Calculated properties

Crystal; Functional; Remark; k_ex per path, adatom ↔ surface atom (T = 25 °C) [s⁻¹]; k_ex per path, adatom ↔ surface atom (T = 100 °C) [s⁻¹]; k_ex per path, adatom ↔ surface atom (T = 250 °C) [s⁻¹]; k_ex per path, adatom ↔ surface atom (T = 400 °C) [s⁻¹]
Pt/W(100) (single adatom); transition-state theory on r2SCAN+rVV10; "this method missed its lab check on barriers; the slab's magnetism may be an artefact; the prefactor is assumed, and may be tenfold off"; 7.4e-12; 3.6e-07; 0.079; 72
a single Zr adatom on Cu(110); transition-state theory on RPBE with r2SCAN+rVV10's prefactor; "the same calculation in r2SCAN+rVV10 missed its lab check on barriers; the adatom is metastable, as it's lower once it enters or rearranges the surface; the prefactor is assumed, and may be tenfold off; only a scale, as the barrier is under 3 kT"; 7.3e+11; 8.7e+11; 1.1e+12; 1.2e+12
Sn/Rh(110) (single adatom); transition-state theory on PBEsol; "the same calculation in r2SCAN+rVV10 missed its lab check on barriers; the prefactor is assumed, and may be tenfold off"; 0.00019; 0.30; 1400; 140000
Ni/Au(100) (single adatom); transition-state theory on PBEsol with r2SCAN+rVV10's prefactor; "the same calculation in r2SCAN+rVV10 missed its lab check on barriers; the prefactor is assumed, and may be tenfold off"; 2.8e+08; 2e+09; 1.8e+10; 6.2e+10